Computed values

| Formula | Symmetry | Case | Theory | Remark | Isotropic ¹⁷⁷Hf hyperfine coupling a [MHz] | Axial ¹⁷⁷Hf hyperfine coupling b (A∥ = a + 2b) [MHz] |
|---|---|---|---|---|---|---|
| monoclinic HfO2 | P21/c, no. 14 | Si-for-Hf substitution next to a Sr-for-Hf substitution, charge -1, spin 1/2, about C1 symmetry, nucleus: Hf with 7 O at 1.99 to 2.27 Å, 2.16 Å from the atom with the most spin | HSE06 | this charge is never the stable one; the isotropic part lacks core polarization | -19.6 | -0.78 |
| hafnon (HfSiO4) | - | La-for-Hf substitution next to a Ti-for-Hf substitution, charge +1, spin 1, about C1 symmetry, nucleus: Hf with 8 O at 2.04 to 2.29 Å, 8.56 Å from the atom with the most spin | PBEsol on HSE06 geometries | the isotropic part lacks core polarization | -6.25 | -0.21 |
| ordered Hf0.5Zr0.5O2 | Pc, no. 7 | Pt-for-Hf substitution, polar orthorhombic phase, Hf and Zr in alternate (001) planes, charge -1, spin 1/2, about C1 symmetry, nucleus: Hf with 7 O at 2.06 to 2.25 Å, 3.57 Å from the atom with the most spin | PBEsol on HSE06 geometries | hardly checked against measurements for such a metal; the isotropic part lacks core polarization | -1.69 | 0.40 |